Calculated properties

thermal ALD of Ir on Ir(211) from Ir(EtCp)(cod), then H2O, doses: 10 Pa for 2 s then 100 Pa for 10 s, with 5 s purges, cod: 1,5-cyclooctadiene / a mean-field microkinetic model on optB88-vdW//rev-vdW-DF2 (worse than guessing on published processes) (remark: this model missed its lab check; every site acts as a step edge in the model; the precursor already loosens a ligand as it lands; the model has no sink for the precursor's carbon, so any that stays limits growth; self-limited growth; the cycles swing, perhaps falsely, and their mean is taken) / net per-cycle Ir growth at 400 °C: 0.86 atoms/nm²